Simulation summary

| crystal | case | theory | remark | result |
|---|---|---|---|---|
| clean tungsten (110) surface | reaction HfCp(NMe2)3 → C11H22HfN3* + H* (by C-H scission; HfCp(NMe2)3 = (cyclopentadienyl)tris(dimethylamido)hafnium) at a full inhibitor layer of trimethoxy(phenyl)silane (bound by SiPh(OMe)3 → SiC9H13O3* + ½ H2; 1.3 per nm²), in-plane cell area 1.48 nm², pressure of the gas 10 Pa | transition-state theory on rev-vdW-DF2//r2SCAN+rVV10 | not checked against measurements; other bonds change too; with estimated vibrations | log10 of the rate constant of the reverse reaction in s⁻¹ at 250 °C 0.5 |
| amorphous HfO2 with 6.7 OH per nm² | reaction [C6H13S]* + HfCp(NMe2)3 → NMe2* + [C6H13S]Hf(C5H5)(NMe2)2 (HfCp(NMe2)3 = (cyclopentadienyl)tris(dimethylamido)hafnium) at a full inhibitor layer of hexanethiol (bound by HexSH + OH* → C6H13S* + H2O; 4.2 per nm²), 1.19 nm² cell, gas at 10 Pa | transition-state theory on HSE06-D3(BJ)//r2SCAN+rVV10 | not checked against measurements; a higher saddle may lie on the way; from a constrained structure, not a true saddle; in the adsorbed product the ligand only bridges to the surface; one patch of a glass that a learned potential made; other bonds change too; with estimated vibrations | log10 of the rate constant of the reverse reaction in s⁻¹ at 250 °C 11.0 |
| clean ruthenium (0001) surface | reaction Ru(dmpd)2 → C14H21Ru* + H* (by C-H scission; Ru(dmpd)2 = bis(2,4-dimethylpentadienyl)ruthenium) at a full inhibitor layer of butanethiol (bound by BuSH → C4H9S* + ½ H2; 5.7 per nm²), less one molecule per cell,, in-plane cell area 1.57 nm², pressure of the gas 10 Pa | transition-state theory on optB88-vdW//r2SCAN+rVV10 | not checked against measurements; a product has no bond to the surface, and might desorb; an unconfirmed saddle; with estimated vibrations | log10 of the rate constant of the reverse reaction in s⁻¹ at 250 °C -4.7 |
| Cu2O(100) slab with 5.6 bridge-bonded OH per nm² (native Cu oxide model) | reaction O-H* + MoO2Br2 → O-MoO2Br* + HBr, in-plane cell area 1.43 nm², pressure of the gas 10 Pa | transition-state theory on rev-vdW-DF2//r2SCAN+rVV10 | this method missed its lab check on sticking probabilities; the path was followed in a higher electronic state | log10 of the rate constant of the reverse reaction in s⁻¹ at 250 °C 7.2; log10 of the reactive uptake coefficient at 250 °C -2.0 |
| amorphous SiO2 with 4.1 OH per nm² | reaction O-H* + GaCl3 → O-GaCl2* + HCl, 1.45 nm² cell, gas at 10 Pa | transition-state theory on ωB97M-V//r2SCAN+rVV10 | r2SCAN+rVV10 missed its lab check on sticking probabilities; one patch of a glass that a learned potential made; the reference surface relaxed to a lower form; the slab has a lower form | log10 of the rate constant of the reverse reaction in s⁻¹ at 250 °C 11.4; log10 of the reactive uptake coefficient at 250 °C -1.2 |
| OH-terminated wz-CoO(0001), 5.7 bridge-bonded OH per nm², a model for cobalt's native oxide | reaction HfCl4 → HfCl3* + Cl*, in-plane cell area 1.40 nm², pressure of the gas 10 Pa | transition-state theory on r2SCAN+rVV10 | this method missed its lab check on sticking probabilities | log10 of the rate constant of the reverse reaction in s⁻¹ at 250 °C 3.9; log10 of the reactive uptake coefficient at 250 °C 0.0 |
| clean copper (111) surface | reaction RuO4 → RuO3* + O* at a full inhibitor layer of butanoic acid (bound by nPrCOOH → C4H7O2* + ½ H2; 6.1 per nm²), less one molecule per cell,, in-plane cell area 1.48 nm², pressure of the gas 10 Pa | transition-state theory on optB88-vdW//r2SCAN+rVV10 | not checked against measurements; from a constrained structure, not a true saddle; the inhibitors move aside, over an unknown barrier; the rate leaves out the wait in a deeper state, so may be far too fast; the top may be a constrained point on the way into the layer; with estimated vibrations | log10 of the rate constant of the reverse reaction in s⁻¹ at 250 °C -0.1; log10 of the reactive uptake coefficient at 250 °C -0.1 |
| pristine TiN(100) | reaction RuO4 → RuO3* + O* at a full inhibitor layer of ethanethiol (bound by EtSH → C2H5S* + ½ H2; 5.0 per nm²), in-plane cell area 1.78 nm², pressure of the gas 10 Pa | transition-state theory on r2SCAN+rVV10 | not checked against measurements; from a constrained structure, not a true saddle; other bonds change too; the inhibitors move aside, over an unknown barrier; with estimated vibrations | log10 of the rate constant of the reverse reaction in s⁻¹ at 250 °C 11.6; log10 of the reactive uptake coefficient at 250 °C 0.0 |
| amorphous Si3N4 with surface densities of 4.3 NH2 and 4.3 NH per nm² | reaction NH2* + OctPO3H2 → C8H18O3P* + NH3 (OctPO3H2 = octylphosphonic acid), in-plane cell area 2.33 nm², pressure of the gas 10 Pa | transition-state theory on ωB97M-V//r2SCAN+rVV10 | r2SCAN+rVV10 missed its lab check on sticking probabilities; its edge-sharing tetrahedra may be unusually reactive; one patch of a glass that a learned potential made; other bonds change too; the slab has a lower form; with estimated vibrations | log10 of the rate constant of the reverse reaction in s⁻¹ at 250 °C 4.1 |
| NH2/OH/NH-terminated amorphous Si2N2O (1.7, 3.4 and 3.4 groups/nm², respectively) | reaction O-H* + MoF6 → O-MoF5* + HF, in-plane cell area 1.18 nm², pressure of the gas 10 Pa | transition-state theory on optB88-vdW//r2SCAN+rVV10 | r2SCAN+rVV10 missed its lab check on sticking probabilities; its edge-sharing tetrahedra may be unusually reactive; one patch of a glass that a learned potential made; the slab has a lower form | log10 of the rate constant of the reverse reaction in s⁻¹ at 250 °C 3.6; log10 of the reactive uptake coefficient at 250 °C -1.7 |
| bare tetragonal W2N(001), of the β-Mo2N type | reaction RuO4 → RuO3* + O*, in-plane cell area 1.46 nm², pressure of the gas 10 Pa | transition-state theory on rev-vdW-DF2//r2SCAN+rVV10 | this method missed its lab check on sticking probabilities; a higher saddle may lie on the way; a structure isn't fully relaxed; its electronic state is in doubt; other bonds change too; the product is barely a minimum; the saddle may be that of another motion; the slab has a lower form | log10 of the rate constant of the reverse reaction in s⁻¹ at 250 °C 12.3 |
| clean C54-TiSi2(001) | reaction MoCl5 → MoCl4* + Cl* at a full inhibitor layer of acetylacetone (enol) (bound by Hacac → C5H7O2* + H*; 2.6 per nm²), less one molecule per cell,, in-plane cell area 1.57 nm², pressure of the gas 10 Pa | transition-state theory on r2SCAN+rVV10 | not checked against measurements; from a constrained structure, not a true saddle; other bonds change too; the inhibitors move aside, over an unknown barrier; the slab has a lower form; with estimated vibrations | log10 of the rate constant of the reverse reaction in s⁻¹ at 400 °C 6.2 |